Simulation summary

Sc3MoN4 (P2/c) / r²SCAN / DOS near EF (about ±0.4 eV) 0.185 states/eV per atom
Y3GaN (yttrium gallium nitride) (Pm-3m) / DFT-LDA / DOS near EF (about ±0.4 eV) 0.391 states/eV per atom
Pt5Ni6 intermetallic (P1) / r²SCAN / DOS near EF (about ±0.4 eV) 0.913 states/eV per atom / spin polarization near the Fermi level -58.73 % / largest local magnetic moment (spin contribution) 0.978 μ_B
NbMo (Pm-3m), Hf substituting for Nb, 25% Hf / vdW-DF-C09 / DOS near EF (about ±0.4 eV) 0.976 states/eV per atom
SrCu2O3 (strontium copper oxide) (Cmmm), fluorine on the oxygen site (FO) (3-fold site), site fraction 1/18 / SCAN+rVV10 / DOS near EF (about ±0.4 eV) 0.306 states/eV per atom
L12 VPd3 / r²SCAN / DOS near EF (about ±0.4 eV) 0.902 states/eV per atom / spin polarization near the Fermi level 54.10 % / largest local magnetic moment (spin contribution) 1.851 μ_B
Fe2P-type Pt2Ge (P-62m) / TM / DOS near EF (about ±0.4 eV) 0.241 states/eV per atom
SrYIr4 intermetallic (F-43m), sodium on the strontium site (NaSr), site fraction 1/4 / r²SCAN+D3(BJ)-ATM / DOS near EF (about ±0.4 eV) 0.624 states/eV per atom
Ca3Ag2Al9 (C2/m), Sn substituting for Al (8-fold site), 1 in 18 / r²SCAN / DOS near EF (about ±0.4 eV) 0.278 states/eV per atom
Mg3Y3PdAuCu (P3), neutral Y vacancy, 27-atom cell / AM05 (remark: doubtful: the average over energy may be far from the value at the Fermi level itself, and can even change the other way) / DOS near EF (about ±0.4 eV) 0.746 states/eV per atom
MnPd2Ga (P4/mmm) / r²SCAN / DOS near EF (about ±0.4 eV) 0.419 states/eV per atom / spin polarization near the Fermi level -34.32 % / largest local magnetic moment (spin contribution) 4.081 μ_B
ScPtPd2 intermetallic (P4/mmm) / r²SCAN / DOS near EF (about ±0.4 eV) 0.655 states/eV per atom